Simulation summary

Formula  Space group  Case  Method  Result
Si₅Ge₄Sn  Imm2, orthorhombic  pressure: 4 GPa  hybrid DFT (HSE06)  longest distance from Ge to its first shell of neighbours 2.542 Å; change in volume -4.407 %
CH₃GeNO  Pnma, orthorhombic  pressure: 6 GPa  HSE06+D3  longest distance from Ge to its first shell of neighbours 1.511 Å; change in volume -26.41 %
Ag₂GeS₃  Cmc2₁, orthorhombic  (100) plane strained biaxially by +1.6%  hybrid DFT (HSE06)  longest distance from Ge to its first shell of neighbours 2.362 Å; strain normal to the (100) plane -1.800 %
Pb₂SiGe₂  Cm, monoclinic  uniaxial [100] strain of -1%  DFT (r2SCAN)  longest distance from Ge to its first shell of neighbours 2.770 Å; mean transverse strain 0.251 %
TiPdGe  Pnma, orthorhombic  -  DFT (r2SCAN)  longest distance from Ge to its first shell of neighbours 2.800 Å
SnSi₆C₃Ge₄  Cm, monoclinic  uniaxial [100] strain of +0.75%  DFT (PBEsol)  longest distance from Ge to its first shell of neighbours 2.769 Å
wurtzite-stannite Cu₂HgGeS₄  Pmn2₁, orthorhombic  -  hybrid DFT (HSE06)  longest distance from Ge to its first shell of neighbours 2.237 Å
Mn₅CuGe₂  Amm2, orthorhombic  -  DFT (r2SCAN)  longest distance from Ge to its first shell of neighbours 2.764 Å